Computed values

With HSE06, we obtain for the (11-20) face of Sn4Rh3 [R-3m] (film thickness 10.2 Å) a computed VBM–CBM gap of 0.00 eV.
Calculations on NiCuCa2Si4 [Imm2] with r²SCAN yield a computed VBM–CBM gap of 0.00 eV.
With HISS, we obtain for the (1 1 0) face of AcSCl [F-43m] (film thickness 22.1 Å) a computed VBM–CBM gap of 4.54 eV.
With GW (G0W0@r2SCAN), we obtain for YKSiSe4 [P21] a computed VBM–CBM gap of 3.79 eV.
With HSE06, we obtain for a (111) surface slab of WFr2Br6 (film thickness ~12 Å, plane indexed on the ordered lattice, I replacing the outermost Br atoms) a computed VBM–CBM gap of 0.00 eV.
With HLE17, we obtain for the (100) surface of GaAl4PAs4 [Imm2] (6.0 Å film) a computed VBM–CBM gap of 1.06 eV.
With HSE06, we obtain for Sn5Co2Lu3La [Cm] a computed VBM–CBM gap of 0.00 eV.
With HSE06, we obtain for the (1 1 0) face of Al5Pt4Rh [P4/m] (film thickness 19.1 Å) a computed VBM–CBM gap of 0.00 eV.